Simulation summary

According to LAK ΔSCF on r2SCAN geometries, a hydroxyl's O at interstitial H (charge -1; with two electrons trapped on metals) in amorphous In-Ga-Zn-O (In:Ga:Zn = 4:2:3) (remark: a learned potential made the glass; without the cell's charged background, about 0.2 eV higher per unit of positive charge; most sites may ionize in a larger cell; some sites include a lasting rearrangement of the glass; most sites are probably less stable than at charge +1) has an O 1s core-level shift (CLS) averaged over the 3 sites with 3 In as bonded neighbours and referenced to the mean O binding energy in the defect-free film of 1.15 eV and an average O 1s BE shift for the 4 sites with 1 In and 2 Zn nearest neighbors (vs. the O mean in the defect-free film) of 1.34 eV.